bilayer of GaSe-type Ga2SSe (S-Ga-Ga-Se from the bottom) on SnS2 in AbC BaaB stacking, sites lettered from the bottom, anions in capitals, strained to a common lattice | HSE06-D3(BJ) on r2SCAN+rVV10 geometries (remark: not checked against measurements; sensitive to the layer spacing, which this method didn't relax) | energy relative to AbC AccA stacking: 1.39 meV per unit cell
reactant-side complex in the gas-phase protolytic ligand exchange In(CH₃)₃ + CH₃CH(CH₃)OH → In(CH₃CH(CH₃)O)(CH₃)₂ + CH₄, singlet | ωB97X-D3(BJ) | distance between the H and C atoms that become bonded in the reaction: 3.01 Å | Mayer bond order (MBO) of the H–C bond created during the reaction: 0.00
Ge(110) slab with H atoms on the remaining surface sites, band of the bend of GeH bonded to three Ge (4 modes per cell) beside the reacting site before the step BH3(g) → BH2* + H* (at two bonded surface atoms (bare Ge and bare Ge)), 1.4 nm² cell | r2SCAN+rVV10 | intensity-weighted band centre (harmonic): 578 1/cm | harmonic wavenumber with deuterium substituted for hydrogen: 413 1/cm
ZnF₂(110), reaction Zn(N2H4)* + N2H4(g) → Zn(N2H4)2* at a top Zn atom (originally bonded to 5 F), 1.65 nm² cell | ωB97M-V//r2SCAN+rVV10 (remark: not checked against measurements; a state may be metastable) | ΔE_rxn for the ligand-uptake step: -0.73 eV